First-principles data

1. Ni2Co (C2/m, No. 12): r²SCAN net magnetic moment 1.09 μB/atom
2. Pt5CeSb (P-1, No. 2): r²SCAN electrons per atom (filled shells, Ce 5d) 2.1, band centre from the Fermi level (filled shells, Ce 5d) -3.45 eV, electrons per atom (filled shells, Ce 4f) 1.2, band centre from the Fermi level (filled shells, Ce 4f) -0.57 eV, electrons per atom (filled shells, Pt 5d) 9.0, band centre from the Fermi level (filled shells, Pt 5d) -3.39 eV
3. Li2AgPuBr8 (P-1): r2SCAN+rVV10 sizes of spin moments (with spin-orbit coupling, Ag) 0.19 μB, sizes of spin moments (with spin-orbit coupling, Pu) 3.82 μB
4. AuK5O2I2 (Pbam, No. 55): HSE calculated band gap 3.45 eV
5. Ag8BSe6 (Pmn2_1, No. 31): r²SCAN states at the Fermi level 0.55 per eV per atom
6. MnCeRbS3 (Cmcm, No. 63): r2SCAN+rVV10 energy above hull 31 meV/atom, cohesive energy 4.75 eV/atom, density 3.78 g/cm³
7. ReRb2O2F4 (Cmc2_1, No. 36): r²SCAN electron mass (along a) 7.4 m_e
8. CaPdAl11 (C2/m): r²SCAN mean Bader basin volume (Ca) 14.1 Å³, mean Bader basin volume (Pd) 28.0 Å³, mean Bader basin volume (Al) 16.5 Å³
9. ScZr2SnC (P4/mmm): r²SCAN nearest neighbours (Sc–C) 2.26 Å, nearest neighbours (Zr–C) 2.28 Å, nearest neighbours (Zr–Sn) 3.21 Å
10. Ga3Nb2Zr4C3 (C2/c, No. 15): r²SCAN bulk modulus 154 GPa
11. ZnFe2Ta (Fm-3m, No. 225): r²SCAN net magnetic moment 0.00 μB/atom
12. CaScAu4 (P4/mmm): r²SCAN interband ε2 (0.5 eV) 16, interband ε2 (0.75 eV) 17, interband ε2 (1 eV) 16, interband ε2 (1.25 eV) 17, interband ε2 (1.5 eV) 21, interband ε2 (2 eV) 14